Simulation summary

Formula & Symmetry & System & lab value & Functional & Computed VBM–CBM gap [eV] \\
\hline
trigonal InAlN$_2$ & P3m1, no. 156 & on the lattice of InGaN2 & Al0.5In0.5N (alloy, wurtzite, P63mc): optical gap = 2.56 eV (film, sputtered on sapphire, degenerate n-type 10^20-10^21 cm-3, Burstein-Moss shifted) & HSE06+D3(BJ) & 1.63 \\
hexagonal TaWSe$_4$ & P$\bar{6}$m2, no. 187 & +2% uniaxial strain along [11-20], other dimensions held & - & optB88-vdW & 0.00 \\